Computed values

Calculations on Cu1 O8 P2 Zn2 (space group P-1) with HSE yield a V/N of 11.3 Å3/atom.
With r²SCAN, we obtain for Pb2SnSiSb4 (space group I-4) (at 4.5 GPa) a V/N of 26.4 Å3/atom.
Calculations on Hf3Zr2RuN6 (space group P3m1) with HISS yield a V/N of 11.9 Å3/atom.
Calculations on Cd1 Hg3 S4 (space group I-42m) with Stillinger-Weber (force field) yield a V/N of 25.1 Å3/atom.